DFT results

Crystal; Symmetry; System; Method; ¹⁴N Fermi contact hyperfine constant [MHz]; Nitrogen-14 anisotropic hyperfine parameter (A∥ − a)/2 [MHz]; ¹⁴N NQCC [MHz]; Quadrupolar asymmetry parameter η_Q; Spin density integrated over the atom's Voronoi cell [electrons]; net s-electron spin within the atom's projector augmented-wave sphere [electrons]
wurtzite AlN; P63mc; Be on Al's site next to Li on Al's site, charge -1, spin 1, about C1 symmetry, nucleus: N with 1 Be at 1.78 Å, 2 Al at 1.89 to 1.91 Å and 1 Li at 2.18 Å, with the most spin; hybrid DFT (HSE06); 10.3; 17.9; 5.69; 0.05; 0.774; 0.017